DFT results

crystal	symmetry	system	theory	remark	result
amorphous InGaZnO4 of low density (5.53 g/cm³)	-	Zn atom (bonded to 4 O at 1.88 to 2.15 Å), defect-free, quenched sample 4	HSE06 on r²SCAN geometries	such values missed their lab check; a learned potential made the glass	quadrupole coupling C_Q of ⁶⁷Zn 34.2 MHz
polar orthorhombic (Pca21) ZrO2 with Ge on 6.25% of the cation sites	-	ε = 0% (biaxial), (001) film, Zr30Ge2O64 SQS supercell, uniform P reversal along the tetragonal-mediated path	HSE06 on r²SCAN+rVV10 geometries	-	calculated band gap (at the transition state) 5.62 eV
fluorinated monoclinic HfO2(-111), with 18.3 F per nm²	-	ligand transfer F* + Hhfac → hfac* + HF, which hands hfac to a top Hf atom (originally bonded to 5 F and 3 O), 1.31 nm² cell	RPBE//r²SCAN+rVV10	not checked against measurements; includes a rearrangement after desorption; the starting site has a lower form; the surface is metastable, as it has a lower form	desorption energy of the gaseous product -0.13 eV
diamond cubic Si	Fd-3m	B on Si's site next to Sn on Si's site, in its lowest form at each charge	HSE06	-	relaxation volume (charge -1, Fermi level at the valence band top) -6.0 Å³; relaxation volume (charge -1, Fermi level at the conduction band bottom) -3.2 Å³; slope of the formation energy with tensile biaxial strain in the (001) plane (charge -1, Fermi level at the valence band top) 46 meV/%; slope of the formation energy with tensile strain under uniaxial stress along [110] (charge -1, Fermi level at the valence band top, minimum over orientations) 17 meV/%; slope of the formation energy with tensile strain under uniaxial stress along [110] (charge -1, Fermi level at the valence band top, maximum over orientations) 27 meV/%
gas-phase reaction Ir(acac)(CO)2 → Ir(CO)2 + acac	-	acac: acetylacetonato	r²SCAN-D4//PBE0-D3(BJ)	not checked against measurements; spin-orbit coupling is treated only roughly	bond dissociation enthalpy at 298 K 447.3 kJ/mol
bare Ru(0001) surface	-	ordered monolayer of the thiol C11H22S (R-SH → RS* + ½ H2, R = undec-10-enyl), 3.97 molecules/nm², 1 per cell	optB88-vdW on rev-vdW-DF2 geometries	this kind of calculation missed its lab check; such changes were mostly too negative; noisy by about 0.05 eV	change in work function on coating -2.00 eV
third intermediate in the aqueous cleavage of the Si-O bond of SiF3-OSi(NH2)3 (a cluster model of silicon oxynitride) by F⁻	-	3 further explicit waters, etchant at 1 mol/L, associative path; at this point: adduct	B3LYP-D4/C-PCM	-	Si-O distance (bond to the leaving group) 1.780 Å
amorphous SiO2 with 4.1 OH per nm²	-	bis(ethylcyclopentadienyl)ruthenium adsorbed on a full inhibitor layer of trimethoxy(propyl)silane (bound by Si(nPr)(OMe)3 + H* → SiC5H13O2* + CH4O; 2.8 per nm²), 1.45 nm² cell	transition-state theory on r²SCAN+rVV10	not checked against measurements; one patch of a glass that a learned potential made; the slab has a lower form; with estimated vibrations	Arrhenius activation energy of molecular desorption (250 °C) 0.55 eV; log10 of the prefactor of molecular desorption in s⁻¹ (250 °C) 18.2; log10 of the rate constant of molecular desorption in s⁻¹ (150 °C) 11.7; log10 of the rate constant of molecular desorption in s⁻¹ (250 °C) 13.0